Calculated properties

D023 Al3Zr(114) / 7.7 Cl atoms per nm² / D023 Al3Zr(114) junction, listed from the bottom up, close-packed rows parallel, the two leads twinned
functional: r2SCAN
remark: an idealized interface; a lower structure may exist
Q_Bader/A of the Cl: -6.4 e/nm²

Si monomer on Ir(111)
functional: transition-state theory on PBEsol with r2SCAN+rVV10's prefactor
remark: the same calculation in r2SCAN+rVV10 missed its lab check on barriers
hop frequency per pathway in the easiest direction at 25 °C: 1.4e+07 s⁻¹
hop frequency per pathway in the easiest direction at 100 °C: 1.8e+08 s⁻¹
hop frequency per pathway in the easiest direction at 250 °C: 3.5e+09 s⁻¹
hop frequency per pathway in the easiest direction at 400 °C: 1.8e+10 s⁻¹

a-TiO₂ with a surface OH coverage of 4.1 per nm², tetrakis(dimethylamido)titanium adsorbed on a full inhibitor layer of (dimethylamino)trimethylsilane (bound by SiMe3(NMe2) + H* → SiC3H9* + C2H7N; 3.4 per nm²), at a gas pressure of 10 Pa, in a 1.46 nm² simulation cell
functional: transition-state theory on HSE06-D3(BJ)//r2SCAN+rVV10
remark: not checked against measurements; one patch of a glass that a learned potential made; with estimated vibrations
lg θeq for molecular adsorption at 250 °C, with no reactions considered: -8.9

gaseous SbI3⁺, doublet, rearranged, cation of: antimony triiodide
functional: ωB97X-D3(BJ)
ω_harm (mode 1 of 6, numbered by increasing wavenumber): 55 cm^-1
ω_harm (mode 2 of 6, numbered by increasing wavenumber): 67 cm^-1
ω_harm (mode 3 of 6, numbered by increasing wavenumber): 119 cm^-1
ω_harm (mode 4 of 6, numbered by increasing wavenumber): 171 cm^-1
ω_harm (mode 5 of 6, numbered by increasing wavenumber): 229 cm^-1
ω_harm (mode 6 of 6, numbered by increasing wavenumber): 244 cm^-1

amorphous In-Ga-Zn oxide (In:Ga:Zn = 3:1:2), O atom (neighbours In at 2.08 Å (which has 6 O), In at 2.14 Å (5 O), In at 2.15 Å (5 O), In at 2.63 Å (5 O); 2.65 Å from the defect) at an O vacancy (charge 0; the missing O was bonded to 3 In; nearest metals In at 1.8 Å, In at 1.8 Å, In at 2.1 Å, Ga at 3.6 Å and Zn at 3.7 Å)
functional: LAK with a full core hole on r2SCAN geometries
remark: such values missed their lab check; a learned potential made the glass
change in oxygen K-edge X-ray absorption onset energy from that of the same atom without the defect: -0.37 eV
defect-induced shift of the same atom's O K-edge absorption centroid: -0.07 eV

oxygen vacancy with incorporated hydrogen near the interface between amorphous Al₂O₃ and the amorphous InGa₃Zn₂O₈ beneath it, distance from interface 1 into the amorphous InGa₃Zn₂O₈: 2.6 Å
functional: HISS
remark: one site in one model; includes a wider rearrangement of the stack; a lower structure may be missing; the passivant doesn't stay bonded at the defect; not checked against measurements
dissociation energy for release of a free H atom, defect charge q = +2 in both initial and final states: 1.75 eV
binding energy Eb referenced to an isolated H atom, positive for a bound state, for the Fermi level at the valence band maximum of amorphous InGa₃Zn₂O₈: 5.91 eV
energy released on binding a free H atom, with the Fermi level at mid-gap of amorphous InGa₃Zn₂O₈: 4.01 eV

gas-phase dissociative ionization e⁻ + GaMe2(OtBu) → GaMe(OtBu) + CH3⁺ + 2 e⁻
functional: B2GP-PLYP-D3(BJ)//ωB97X-D3(BJ)
remark: not checked against measurements
0 K thermochemical threshold energy: 12.87 eV

the gas-phase abstraction Ni(acac)2 + H → Ni(CH3C(O)CHC(CH2)O)(acac) + H2, acac: acetylacetonate
functional: ωB97X-D3(BJ)
remark: a ground state's spin is unsure
Hirshfeld atomic charge of nickel in product 1: 0.42 e

clean Cu(111) surface, reaction HfCp(NMe2)3 → Hf(C5H5)(NMe2)2* + NMe2* (HfCp(NMe2)3 = (cyclopentadienyl)tris(dimethylamido)hafnium) at a full inhibitor layer of 2,2,6,6-tetramethyl-3,5-heptanedione (enol) (bound by Hthd → C11H19O2* + ½ H2; 1.3 per nm²), lateral cell area: 1.48 nm²
functional: optB88-vdW//r2SCAN+rVV10
remark: not checked against measurements; the inhibitors move aside, over an unknown barrier
reaction energy to the adsorbed products, relative to the separated reactants: 0.94 eV

otherwise bare amorphous InGaZnO₄ slab carrying 0.9 adsorbed HF per nm², lateral cell area of 1.16 nm²
functional: r2SCAN+rVV10
remark: from a provisional projection; one patch of a glass that a learned potential made
mean ICOHP of the intact Zn–O back bonds before modification, for surface Zn bonded to 1 F of the added atoms: -2.29 eV
average Zn-O back-bond ICOHP after surface modification (unbroken bonds, surface Zn with 1 added F): -2.00 eV

CsHg [P-1], crystal structure from r²SCAN, cell edges a, b, c in order of increasing length
functional: HSE06
ρ0λ from the directionally averaged conductivity in the constant-mean-free-path approximation: 48.5 ×10⁻¹⁶ Ω m²

unimolecular decomposition of ZrCl₃Br(g) to ZrCl₂Br(g) and Cl(g)
functional: B2GP-PLYP-D3(BJ)//ωB97X-D3(BJ)
remark: not checked against measurements
0 K bond dissociation energy: 4.94 eV

C-doped Si₃Ge (P-4m2, 3.12% of Ge sites substituted, 3.8×10²⁰ cm⁻³), ordered alloy, neutral dopants in a periodic supercell, undoped r2SCAN lattice parameters
functional: r2SCAN
remark: not checked against measurements
mean linear strain ε_lin if the fixed-cell constraint were released: -0.340 %
c-axis lattice strain upon cell relaxation: -0.352 %
fractional change in lattice spacing normal to c if the supercell were relaxed: -0.333 %
lattice strain Δa/a0 normalised by the number of dopant atoms per unit volume: -9.01 Å³
calculated shift in band-gap energy when only the dopants' lattice strain is included: -0.022 eV

clean Mo(110) surface, reaction Mo(CO)6 → Mo(CO)5* + CO* at a full inhibitor layer of pyrrole (bound by pyrrole → C4H4N* + ½ H2; 4.6 per nm²), at a gas pressure of 10 Pa, in a 1.54 nm² simulation cell
functional: transition-state theory on optB88-vdW//r2SCAN+rVV10
remark: not checked against measurements; a structure isn't fully relaxed; from a constrained structure, not a true saddle; the final products' energy is unknown; with estimated vibrations
common logarithm of the net per-site reaction rate in s⁻¹ at 150 °C, competition from other reactions ignored: -41.8
common logarithm of the net per-site reaction rate in s⁻¹ at 250 °C, competition from other reactions ignored: -34.5
common logarithm of the net per-site reaction rate in s⁻¹ at 350 °C, competition from other reactions ignored: -29.5

the aqueous cleavage of the Si-Ge bond of SiH2(OH)-Ge(SiH3)3 (a cluster model of SiGe) by water, 3 further explicit waters, in pure water, associative path
functional: ωB97M-V/C-PCM//B3LYP-D4
remark: this method missed its lab check; the vibrations don't confirm a saddle
Gibbs energy of activation Δ‡G for TS1 measured from the isolated reactants (formation of the Si-O bond, 25 °C): 53.5 kJ/mol

wurtzite gallium nitride [P6₃mc], Ga-site Zr (ZrGa), charge state +1, free-carrier scattering neglected, defect concentration 1 × 10²⁰ cm⁻³
functional: HSE06 (partly with r2SCAN force constants) + T-matrix and Boltzmann transport
remark: the same calculation in r2SCAN missed its lab check on dopants that give free carriers; the defect's scattering is probably a little low; from a small supercell, whose images affect the defect strongly
average phonon-defect scattering rate at 1 THz due to force-constant changes only: 0.088 ns⁻¹
average phonon-defect scattering rate at 1.5 THz due to force-constant changes only: 0.46 ns⁻¹
average phonon-defect scattering rate at 2 THz due to force-constant changes only: 1.5 ns⁻¹
average phonon-defect scattering rate at 3 THz due to force-constant changes only: 9.5 ns⁻¹
average phonon-defect scattering rate at 4 THz due to force-constant changes only: 40 ns⁻¹
average phonon-defect scattering rate at 6 THz due to force-constant changes only: 15 ns⁻¹